Computed values

When a Ti2Se (010) [Pnnm]/Ru (10-10) [P63/mmc] junction is calculated with r2SCAN+rVV10, the interfacial work of separation is 4.37 J/m2, the minimum atom–atom distance between film and substrate is 2.24 angstrom and the interfacial contact potential is -1.18 eV.
When a TiO2 (110) [P42/mnm]/Li3Sb (110) [Fm-3m] junction is calculated with r2SCAN+rVV10, the interfacial work of separation is 1.48 J/m2, the minimum atom–atom distance between film and substrate is 1.84 angstrom and the dipole-induced potential shift at the interface is 0.558 eV.
We ran r2SCAN+rVV10 on a MoO2 (010) [P21/c]/SiC2N4 (111) [Pn-3m] junction (remark: this method failed a lab check: work of separation) and found that its interfacial work of separation is 1.02 J/m2.
We ran r2SCAN+rVV10 on R-3c Ga2O3(10-11) on P63mc BeO(10-10) and found that its minimum atom–atom distance between film and substrate is 1.62 angstrom.
We ran HSE06 + SOC on the Ge0.84375Si0.15625/Ge heterojunction (substrate: Si0.53125Ge0.46875(001)) and found that its CBM of Ge relative to Ge0.84375Si0.15625 is 0.0614 eV, its VBM of Ge0.84375Si0.15625 relative to Ge is -0.164 eV, its theoretical Eg(Si0.15625Ge0.84375) is 0.779 eV and its theoretical Eg(Ge) is 0.676 eV.
We ran HSE06 + SOC on the GaP/In0.0625Ga0.9375As0.1875P0.8125 heterojunction (substrate: GaP(001)) and found that its CBM of In0.0625Ga0.9375As0.1875P0.8125 relative to GaP is -0.0363 eV, its VBM of GaP relative to In0.0625Ga0.9375As0.1875P0.8125 is -0.206 eV, its theoretical Eg(GaP) is 2.22 eV and its theoretical Eg(In0.0625Ga0.9375As0.1875P0.8125) is 1.98 eV.
We ran r2SCAN+rVV10 on a C (100) [Fd-3m]/AgCl (100) [Fm-3m] junction and found that its interfacial work of separation is 1.71 J/m2 and its minimum atom–atom distance between film and substrate is 1.81 angstrom.
When the Zn0.75Cd0.25O/Zn0.9375Cd0.0625O heterojunction (substrate: ZnO(0001)) is calculated with HSE06 + SOC, the CBM of Zn0.9375Cd0.0625O relative to Zn0.75Cd0.25O is 0.394 eV, the theoretical Eg(Cd0.25Zn0.75O) is 1.86 eV and the theoretical Eg(Cd0.0625Zn0.9375O) is 2.29 eV.